DFT results

Calculations on AuCs<sub>4</sub>I<sub>3</sub> (space group P4/mmm) with r²SCAN+rVV10 yield an electrons' distance to the next band at their edge of 0.89 eV, a holes' least distance to the next band, among the states near their edge of 0.48 eV, a hole mass in the lightest direction of 1.03 mₑ, a hole mass in the heaviest direction of 2.37 mₑ, a distance from the holes' edge to the other spin's of 0.00 eV and a holes' distance to the next band at their edge of 0.97 eV.
With RPBE, we obtain for BaIrSi3 (space group I4mm) (compare: mixture) a volume in RPBE of 19.90 Å³ per atom and a formation energy in RPBE of -0.497 eV per atom.
With r²SCAN+rVV10, we obtain for Be<sub>2</sub>P<sub>2</sub>Sr (space group I4/mmm) a volume of 16.7 Å³ per atom.
With r2SCAN, we obtain for Co<sub>12</sub>Cr<sub>2</sub>La<sub>2</sub>Si<sub>3</sub> (space group R-3m) a magnetic moment of 0.85 μB per atom.
With r2SCAN, we obtain for CrGa<sub>4</sub> (110) (space group Im-3m) (treated as non-magnetic) a work function of 3.91 eV.
With r²SCAN+rVV10, we obtain for OTi<sub>3</sub> (11-22) (space group P-31c) a surface energy of 2.20 J/m².
With DD-RSH-CAM with spin-orbit coupling, we obtain for BaHfO<sub>6</sub>SnSr (space group F-43m) a theoretical band gap of 7.09 eV.
Calculations on Bi7Ni4AsO24 (space group P2/c) with HSE06 yield a largest atomic moment of 1.71 μB, a magnetisation of 0.00 T and a lead of parallel spins over the best other order of -8 meV per magnetic atom.
Calculations on Mg<sub>8</sub>O<sub>32</sub>S<sub>7</sub>Te (space group Cm) with r²SCAN0 yield a density of 3.29 g/cm³.
With r2SCAN, we obtain for Tc5FeRh2 (space group Amm2) a density of 11.35 g/cm³, an energy above competing phases of 81 meV/atom, a cohesive energy of 5.95 eV/atom and a states at Fermi level of 0.73 per eV per atom.
Calculations on Zn2In2O5 (space group R3m) with the study of doping limits (r²SCAN, against HSE06's band edges) yield a n-type doping limit below the conduction-band bottom of 0.07 eV.
With r²SCAN+rVV10, we obtain for CrMo<sub>7</sub>Te<sub>28</sub>W<sub>6</sub> (space group P-6) a density of 8.30 g/cm³, an energy above competing phases of 34 meV/atom and a cohesive energy of 4.15 eV/atom.